## RbHSeO₄ (rubidium hydrogen selenate) (P1), neutral H-site vacancy (site 2 of 3), cell size N_atoms = 42
r2SCAN+D3(BJ) results
total spin moment per cell: 1 μ_B
maximum spin magnetic moment on a single atom: 0.538 μ_B

## CsK₂YbP₂O₈ (P-3m1), substitutional N on the O site (site 1 of 2), substituted fraction x = 1/16
AK13 results
remark: 4f levels left out; 4f moments left out
total spin moment per cell: 1.001 μ_B
maximum spin magnetic moment on a single atom: 0.566 μ_B